{"compound": "trigonal Ta₂N", "space_group": "P3̄1m, No. 162", "system": "S bound to the N vacancy, the lowest of the inequivalent N sites, S next to 6 Ta", "method": "r2SCAN", "remark": "not checked against measurements; the lowest interstitial has a host atom off its site, which may take a high barrier to reach; in the undisturbed crystal it would dissolve less, bind to vacancies more strongly and perhaps move faster", "binding energy of interstitial S to the vacancy (positive if they attract, without zero-point energy) [eV]": 2.66, "binding energy of interstitial S to the vacancy (positive if they attract, with zero-point energy) [eV]": 2.66}